Computed values

Task: estimate the r2SCAN+rVV10 result for a single Cu adatom at an Zn-substituted A-type step of Cu(111), with every second edge atom replaced by Zn (remark: the added element's arrangement is assumed).
Answer: energy at the step's foot relative to the terrace -0.671 eV